Computed values

Within r2SCAN+rVV10, the reaction Hf(NMe2)4 → C8H23HfN4* + H* (by C-H scission; Hf(NMe2)4 = tetrakis(dimethylamido)hafnium) at a full inhibitor layer of aniline (bound by aniline → C6H6N* + ½ H2; 3.7 per nm²), less one molecule per cell, on clean copper (110) surface (supercell area of 1.08 nm²) is found to have a length of the reacting C–H bond in the transition-state structure of 1.78 Å, a length of the reacting H–Cu bond in the transition-state structure of 1.67 Å and a length of the reacting C–Cu bond in the transition-state structure of 2.71 Å. The reaction Ta(NMe2)5 → Ta(NMe2)4* + NMe2* (Ta(NMe2)5 = pentakis(dimethylamido)tantalum) at a full inhibitor layer of acetic acid (bound by AcOH → C2H3O2* + ½ H2; 5.2 per nm²), less one molecule per cell, on pristine cubic TaN(100), distorted (supercell area of 1.54 nm²) was studied in optB88-vdW//r2SCAN+rVV10 (remark: not checked against measurements; from a constrained structure, not a true saddle; its electronic state is in doubt; the ideal slab's distortion is peculiar to this cell), where its energy of the transition state with respect to the separated reactants equals 0.51 eV, its surface reaction barrier starting from the adsorbed state equals 1.87 eV and its transition-state energy difference between the inhibited and uninhibited surfaces (inhibited − uninhibited, each at its best site) equals 2.85 eV. Within rev-vdW-DF2//r2SCAN+rVV10, the reaction O-H* + HfCl4 → O-HfCl3* + HCl at a full inhibitor layer of (dimethylamino)trimethylsilane (bound by SiMe3(NMe2) → SiC3H9* + C2H6N*; 0.7 per nm²) on dried a-SiO₂ substrate with strained Si exposed at the surface and free OH at 1.4 groups/nm² (supercell area of 1.45 nm²) (remark: not checked against measurements; one patch of a glass that a learned potential made; the slab has a lower form) is found to have an energy of the transition state with respect to the separated reactants of -0.22 eV, a surface reaction barrier starting from the adsorbed state of 0.56 eV, a transition-state energy difference between the inhibited and uninhibited surfaces (inhibited − uninhibited, each at its best site) of -0.01 eV, a reaction energy from the separated reactants to the adsorbed products of -0.57 eV and a reaction energy to the fully separated products, referenced to the separated reactants of -0.32 eV. The reaction Co(CO)3(NO) → Co(CO)2(NO)* + CO* on clean ruthenium (0001) surface (supercell area of 1.01 nm²) was studied in optB88-vdW//r2SCAN+rVV10 (remark: not checked against measurements), where its ΔE_rxn (separated reactants → adsorbed products, surface annealed) equals -3.55 eV. Within transition-state theory on r2SCAN+rVV10, the reaction MoCl5 → MoCl4* + Cl* at a full inhibitor layer of acetylacetone (enol) (bound by Hacac + OH* → C5H7O2* + H2O; 2.5 per nm²) on disordered RuO₂ layer on Ru(0001), with 3.8 OH per nm² (a model of ruthenium's native oxide) (1.57 nm² slab cell, gas phase at 10 Pa) (remark: not checked against measurements; one patch of a glass that a learned potential made; with estimated vibrations) is found to have an activation energy for reaction out of the adsorbed state from the Arrhenius equation at 400 °C of 0.70 eV, a log10 of the prefactor of the reaction from the adsorbed state in s⁻¹ at 400 °C of 13.2, a log10 of the rate constant from the adsorbed state in s⁻¹ at 400 °C of 8.0, a log10 of the backward rate constant (s⁻¹) at 400 °C of 4.7 and a log10 of the forward rate per site in s⁻¹ at 400 °C, ignoring the reverse reaction of 4.1. The reaction N-H* + HfCp(NMe2)3 → N-Hf(C5H5)(NMe2)2* + HNMe2 (HfCp(NMe2)3 = (cyclopentadienyl)tris(dimethylamido)hafnium) at a full inhibitor layer of octylphosphonic acid (bound by OctPO3H2 + NH2* → PC8H18O3* + NH3; 4.3 per nm²), less one molecule per cell, on amorphous Si3N4 with 4.3 NH2 and 4.3 NH per nm² (1.16 nm² cell) was studied in HSE06-D3(BJ)//r2SCAN+rVV10 (remark: not checked against measurements; from a constrained structure, not a true saddle; its edge-sharing tetrahedra may be unusually reactive; one patch of a glass that a learned potential made; the reference layer relaxed to a lower form; the slab has a lower form), where its energy of the transition state with respect to the separated reactants equals 5.99 eV, its surface reaction barrier starting from the adsorbed state equals 6.68 eV and its transition-state energy difference between the inhibited and uninhibited surfaces (inhibited − uninhibited, each at its best site) equals 6.59 eV. Within optB88-vdW//r2SCAN+rVV10, the reaction O-H* + Hf(NMe2)4 → O-Hf(NMe2)3* + HNMe2 (Hf(NMe2)4 = tetrakis(dimethylamido)hafnium) at a full inhibitor layer of 1,2-ethanedithiol (bound by ethanedithiol + OH* → C2H5S2* + H2O; 3.3 per nm²), less one molecule per cell, on amorphous HfO₂ with 6.7 OH per 100 Å² of surface (supercell area of 1.19 nm²) (remark: not checked against measurements; from a constrained structure, not a true saddle; one patch of a glass that a learned potential made) is found to have an energy of the transition state with respect to the separated reactants of -1.77 eV and a transition-state energy difference between the inhibited and uninhibited surfaces (inhibited − uninhibited, each at its best site) of 0.25 eV. Within transition-state theory on r2SCAN+rVV10, the reaction MoO2Br2 → MoO2Br* + Br* at a full inhibitor layer of acetylacetone (enol) (bound by Hacac → C5H7O2* + ½ H2; 3.4 per nm²), less one molecule per cell, on pristine (100) surface of TiN (1.78 nm² slab cell, gas phase at 10 Pa) (remark: not checked against measurements; from a constrained structure, not a true saddle; the top may be a constrained point on the way into the layer; with estimated vibrations) is found to have a log10 of the backward rate constant (s⁻¹) at 400 °C of -13.7. Within transition-state theory on optB88-vdW//r2SCAN+rVV10 (no better than guessing on published processes), the initial uptake of (1-ethyl-1,4-cyclohexadiene)(ethylbenzene)ruthenium with no inhibitor on Si(100)-(2×1), with one Cl on each dimer atom versus amorphous SiO2 with 4.1 OH per nm² (precursor at 10 Pa) (remark: r2SCAN+rVV10 missed its lab check on sticking probabilities; first steps on ideal surfaces, not a film's selectivity; one patch of a glass that a learned potential made; the limits are for a further step that takes 1 s or no time; the reference surface relaxed to a lower form; the slab has a lower form; this approach missed its lab check on selectivity; uptake on Cl-terminated Si may be too low; uptake on SiO2 is rough) is found to have an upper limit of the log10 uptake rate ratio, Cl-terminated Si vs. SiO₂, at 350 °C of -7.4. The reaction [C4H9S]* + LaCp3 → C5H5* + [C4H9S]La(C5H5)2 (LaCp3 = tris(cyclopentadienyl)lanthanum) at a full inhibitor layer of butanethiol (bound by BuSH → C4H9S* + ½ H2; 6.1 per nm²), less one molecule per cell, on bare W(110) (1.48 nm² cell) was studied in r2SCAN+rVV10 (remark: not checked against measurements; from a constrained structure, not a true saddle; the reference layer relaxed to a lower form), where its energy of the transition state with respect to the separated reactants equals 3.76 eV and its surface reaction barrier starting from the adsorbed state equals 4.55 eV. Within optB88-vdW//r2SCAN+rVV10, the reaction [C7H5O2]* + MoCl5 → Cl* + [C7H5O2]MoCl4* at a full inhibitor layer of benzoic acid (bound by PhCOOH → C7H5O2* + ½ H2; 2.0 per nm²) on bare Mo(110) (1.54 nm² cell) (remark: not checked against measurements) is found to have a reaction energy from the separated reactants to the adsorbed products of -1.77 eV. Within ωB97M-V//r2SCAN+rVV10, the reaction Mo(CO)6 → Mo(CO)5* + CO at a full inhibitor layer of octylphosphonic acid (bound by OctPO3H2 → OctPO3H2*; 4.5 per nm²), less one molecule per cell, on amorphous Al₂O₃ with 7.2 OH per 100 Å² of surface (supercell area of 1.11 nm²) (remark: not checked against measurements; one patch of a glass that a learned potential made; the reference layer relaxed to a lower form; the slab has a lower form) is found to have a reaction energy from the separated reactants to the adsorbed products of 0.86 eV. The reaction Si-H* + Ru(tmm)(CO)3 → Si-Ru(CO)3(tmm·H)* (Ru(tmm)(CO)3 = tricarbonyl(trimethylenemethane)ruthenium) on Si(100)-(2×1):H with one H per dimer atom (1.18 nm² slab cell, gas phase at 10 Pa) was studied in transition-state theory on rev-vdW-DF2//r2SCAN+rVV10 (remark: this method missed its lab check on sticking probabilities; from a constrained structure, not a true saddle; with estimated vibrations), where its log10 of the backward rate constant (s⁻¹) at 250 °C equals -8.7 and its base-10 logarithm of the reactive sticking coefficient, 250 °C equals -14.9. The reaction Ge-H* + SnCl4 → Ge-SnCl3* + HCl on Ge(100)-(2×1):H with one H per dimer atom (1.28 nm² slab cell, gas phase at 10 Pa) was studied in transition-state theory on r2SCAN+rVV10 (remark: this method missed its lab check on sticking probabilities; an approximate top, which may be no true saddle), where its log10 of the prefactor of the reaction from the adsorbed state in s⁻¹ at 250 °C equals 13.0 and its log10 of the rate constant from the adsorbed state in s⁻¹ at 250 °C equals 2.8. The reaction C4H10O3P* + H2 → BuPO3H2 + H* at a full inhibitor layer of butylphosphonic acid (bound by BuPO3H2 + OH* → PC4H10O3* + H2O; 1.4 per nm²) on model native oxide of W: a-WO₃, 4.1 OH nm⁻² (supercell area of 1.46 nm²) was studied in optB88-vdW//r2SCAN+rVV10 (remark: r2SCAN+rVV10 missed its lab check on layers' densities and losses; one patch of a glass that a learned potential made), where its reaction energy from the separated reactants to the adsorbed products equals 1.37 eV. The reaction RuCp2 → C10H9Ru* + H* (by C-H scission; RuCp2 = bis(cyclopentadienyl)ruthenium) on pristine (100) surface of TiC (1.21 nm² slab cell, gas phase at 10 Pa) was studied in transition-state theory on optB88-vdW//r2SCAN+rVV10 (remark: r2SCAN+rVV10 missed its lab check on sticking probabilities), where its activation energy for reaction out of the adsorbed state from the Arrhenius equation at 250 °C equals 0.85 eV, its log10 of the rate constant from the adsorbed state in s⁻¹ at 250 °C equals 4.1, its log10 of the backward rate constant (s⁻¹) at 250 °C equals -1.1 and its log10 of the forward rate per site in s⁻¹ at 250 °C, ignoring the reverse reaction equals -2.0. The reaction HfCl4 → HfCl3* + Cl* at a full inhibitor layer of butylphosphonic acid (bound by BuPO3H2 → PC4H10O3* + H*; 2.8 per nm²) on (0001) surface of wurtzite CoO bearing 5.7 bridging OH groups per square nanometre, representing cobalt native oxide (supercell area of 1.40 nm²) was studied in rev-vdW-DF2//r2SCAN+rVV10 (remark: not checked against measurements; other bonds change too; this method nearly closes the oxide's gap), where its reaction energy from the separated reactants to the adsorbed products equals -1.73 eV. Within optB88-vdW//r2SCAN+rVV10, the reaction [C6H5N]H* + Hf(NMe2)4 → [C6H5N]Hf(NMe2)3* + HNMe2 (Hf(NMe2)4 = tetrakis(dimethylamido)hafnium) at a full inhibitor layer of aniline (bound by aniline → C6H6N* + H*; 2.7 per nm²) on clean NiSi(010) (Pnma setting, b the shortest axis) (supercell area of 1.13 nm²) (remark: not checked against measurements; other bonds change too; the slab has a lower form) is found to have a reaction energy from the separated reactants to the adsorbed products of -0.90 eV and a reaction energy to the fully separated products, referenced to the separated reactants of -0.02 eV. Within transition-state theory on HSE06-D3(BJ)//r2SCAN+rVV10, H2 adsorbed on Cu2O(100) with 5.6 bridging OH per nm² (a model of copper's native oxide), carrying the product of O-H* + Mo(NMe2)4 → O-Mo(NMe2)3* + HNMe2 (1.43 nm² slab cell, gas phase at 10 Pa) (remark: not checked against measurements) is found to have a log₁₀ of the equilibrium fractional surface coverage of the undissociated molecule at 250 °C, reactions excluded of -8.3. Tetrakis(ethylmethylamido)hafnium adsorbed on amorphous InGaZnO4 with 6.9 OH per nm² (2.33 nm² cell) was studied in optB88-vdW//r2SCAN+rVV10 (remark: not checked against measurements; includes a rearrangement of the surface; one patch of a glass that a learned potential made; the adsorbed molecule has a nearly broken bond; the slab has a lower form), where its energy change on adsorption of the intact molecule (negative if bound) equals -2.73 eV. Within ωB97M-V//r2SCAN+rVV10, the reaction MoOF3* + H2 → MoHF3(OH)* on amorphous MoO₃ with 4.1 OH/nm² (native-oxide model for Mo) after O-H* + MoOF₄ → O-MoOF₃* + HF (supercell area of 1.46 nm²) (remark: not checked against measurements; from a constrained structure, not a true saddle; one patch of a glass that a learned potential made; the precursor's own reaction is doubtful) is found to have an energy of the transition state with respect to the separated reactants of 2.31 eV. The reaction Mo(CO)6 → Mo(CO)5* + CO on GaN(0001) with θ(OH) = 0.75 and θ(H₂O) = 0.25 per top-layer Ga atom (supercell area of 1.05 nm²) was studied in r2SCAN+rVV10 (remark: not checked against measurements; the polar slab has an unscreened field; the slab has a lower form), where its reaction energy from the separated reactants to the adsorbed products equals 0.31 eV, its reaction energy to the fully separated products, referenced to the separated reactants equals 0.50 eV and its ΔE_des (gaseous product) equals 0.19 eV. The reaction MoCl5 → MoCl3* + Cl* + Cl* (in which further bonds part too) on hydroxylated wurtzite ZnO(0001), with 5.6 bridging OH per nm² (1.08 nm² cell, gas at 10 Pa) was studied in transition-state theory on optB88-vdW//r2SCAN+rVV10 (remark: r2SCAN+rVV10 missed its lab check on sticking probabilities; a lower path may exist; includes a rearrangement of the surface; other bonds change too; the polar slab has an unscreened field), where its activation energy for reaction out of the adsorbed state from the Arrhenius equation at 250 °C equals 0.56 eV and its log10 of the rate constant from the adsorbed state in s⁻¹ at 250 °C equals 7.8. HfCl4 adsorbed on a full inhibitor layer of trimethoxy(propyl)silane (bound by Si(nPr)(OMe)3 + H* → SiC5H13O2* + CH4O; 2.0 per nm²) on amorphous TiO₂ with 4.1 OH per 100 Å² of surface (supercell area of 1.46 nm²) was studied in transition-state theory on ωB97M-V//r2SCAN+rVV10 (remark: not checked against measurements; it binds more strongly between the inhibitors; one patch of a glass that a learned potential made; with estimated vibrations), where its lg(k_des/s⁻¹), molecular desorption, T = 150 °C equals -2.0, its lg(k_des/s⁻¹), molecular desorption, T = 250 °C equals 1.8 and its lg(k_des/s⁻¹), molecular desorption, T = 350 °C equals 4.4. Within r2SCAN+rVV10, HfCl4 adsorbed on a full inhibitor layer of (dimethylamino)trimethylsilane (bound by SiMe3(NMe2) → SiC5H14N* + ½ H2; 2.0 per nm²) on clean rhodium (111) surface (supercell area of 0.99 nm²) (remark: it binds more strongly between the inhibitors; r2SCAN+rVV10's magnetism here may be an artefact) is found to have a shortest Cl–Rh distance between the molecule and the surface (Cl in the molecule, Rh in the surface) of 3.14 Å, a precursor Hf height above the top non-hydrogen atom of the undisturbed layer of 0.4 Å and a sum of the Bader net atomic charges over the adsorbed molecule of -0.07 e.